First-principles data

With hybrid DFT (HSE06), we obtain for AgIrAu10 (P-1) (remark: doubtful: the cells may be in different spin or electronic states, so their differences needn't come from the stated change) an energy of mixing ΔE_mix (reference states: IrAu5 and AgAu5, both in space group C2/m) of 22.37 meV atom⁻¹.